Calculated properties

When In₂NiBiO₆ (space group R3, #146) is calculated with r2SCAN meta-GGA, the magnetic Curie temperature is 96 K, the TMF is 120 K, the TCW is 120 K, the magnon bandwidth W is 68 meV, the stiffness constant D in the magnon dispersion E = Dq² is 280 meV Å² and the A_exch is 1.1 pJ/m.

When NbTa₅C₆ (space group C2/m, #12) is calculated with r2SCAN meta-GGA, the width of the hyperbolic region is 0.00 eV.